B2Se2ClF [Amm2, no. 38] by r2SCAN+D4 (remark: doubtful) -> average electron effective mass 0.64 m_e